First-principles data

Cl1 Sb1 Se1 in No. 12, (100)-plane biaxial strain: +1% by HSE06+D3 -> V/N 29 A^3/atom